First-principles data

[PBEsol ΔSCF on r²SCAN+rVV10 geometries] clean m-ZrO2(-111), surface Zr atom (bonded to 6 O, and to O of the adsorbate; 1.1 Å below the adsorbate-free surface's top heavy atom; one of 3 alike) beside reacted Ti(OiPr)4 (split into C9H21O3Ti (on O and Zr) and C3H7O (on Zr)), adsorbed at a surface density of 0.56 × 10¹⁴ per cm² (remark: its lab check passed, but had no case like this; its calibration, in a metal, may not carry over; other products may be lower; less sure for a transition metal in a compound): Zr 3d5/2 core ionization energy (relative to the vacuum level of the surface with no adsorbate, calibrated using one experimental peak) = 186.37 eV